aqueous [Fe(C6H4O2)(OH)(H2O)2]⁻, distorted trigonal bipyramidal, quintet, ligand bound by 2 phenolic O; ligand, in any protonation state: catecholate by B3LYP-D4/C-PCM with no outer waters => shortest bond length from Fe to the ligand's phenolic O 2.020 Å, longest bond length from Fe to the ligand's phenolic O 2.118 Å, Fe–OH bond length 1.951 Å, distance from Fe to the nearest coordinated water oxygen 2.199 Å, maximum Fe–O(water) bond length 2.294 Å